an O vacancy near the interface of SiO2 on Si0.75Ge0.25(001) strained to Si, 2.1 Å into the amorphous SiO2 from interface 2, at a site bonded to 2 Si | HSE (remark: one site in one model; one charge is only metastable; this method missed its lab check) | thermodynamic charge transition level ε(+2/+1) referenced to the Si₀.₇₅Ge₀.₂₅ valence band maximum: -0.67 eV | EC − Et (+2/+1, Si₀.₇₅Ge₀.₂₅): 1.58 eV | trap energy ET − EV for the +2/+1 transition, with respect to the a-SiO₂ valence band: 3.59 eV | (+2/+1) charge transition level below the CBM of amorphous SiO₂: 3.88 eV | thermodynamic charge transition level ε(+2/0) referenced to the Si₀.₇₅Ge₀.₂₅ valence band maximum: -1.48 eV | EC − Et (+2/0, Si₀.₇₅Ge₀.₂₅): 2.39 eV